DFT results

| Crystal | System | Functional | Remark | Binding energy (positive if bound) relative to 2 separate atoms of interstitial F 6.1 Å into the amorphous InGaZn4O7 (Fermi level at mid-gap of amorphous InGaZn4O7) [eV] | Binding energy (positive if bound) relative to 2 separate atoms of interstitial F 6.1 Å into the amorphous InGaZn4O7 (Fermi level at the CBM of amorphous InGaZn4O7) [eV] |
|---|---|---|---|---|---|
| O-deficient site (V_O) with 2 F added, close to the a-HfO₂/a-InGaZn₄O₇ interface | 0.9 Å into the amorphous InGaZn4O7 from interface 2 | r²SCAN | one site in one model; not checked against measurements | 3.90 | 2.80 |